Q: What does PBEsol on HSE06 geometries give for the complex formed by a silicon vacancy defect and oxygen in an interstitial position in 4H-SiC (#186) (4H polytype, charge +1, spin 1/2, on the hexagonal site of Si, about Cs symmetry, nucleus: C with 3 Si at 1.84 Å, with the most spin) (remark: a lower, rearranged state exists)?
A: The isotropic ¹³C hyperfine coupling constant is 69.8 MHz, the axial component b of the carbon-13 hyperfine tensor (A∥ = a + 2b) is 53.3 MHz and the net unpaired spin inside the atomic Voronoi polyhedron is 0.601 electrons.